DFT results

Formula  Space group  System  Theory  Remark  Result
Si-I  -  Te_Si defect, net spin 1 μB at charge +1 and 0 μB at charge 0  HSE06 hybrid DFT  -  generalized coordinate change ΔQ, charge states +1/0 0.31 amu^½ Å; max. atomic displacement, +1/0 0.02 Å
alpha-quartz SiO2  -  Mg_Si–H_i pair, net spin 1 μB at charge -2 and 0 μB at charge -3  r2SCAN meta-GGA  one charge is never the lowest (negative U); the pair isn't bound at some charges; an unsure charge correction  generalized coordinate change ΔQ, charge states -2/-3 7.29 amu^½ Å; max. atomic displacement, -2/-3 1.45 Å
m-HfO2  -  Vac_O defect, on the O site with 4 Hf neighbours at a mean 2.20 Å, net spin 0 μB at charge 0 and 1 μB at charge -1  HISS  -  generalized coordinate change ΔQ, charge states 0/-1 2.35 amu^½ Å; max. atomic displacement, 0/-1 0.10 Å
β-Si3N4  P63/m  vanadium (V, which isn't a vacancy) on Si's site, net spin 1 μB at charge 0 and 2 μB at charge -1  r2SCAN meta-GGA  -  generalized coordinate change ΔQ, charge states 0/-1 1.05 amu^½ Å; max. atomic displacement, 0/-1 0.10 Å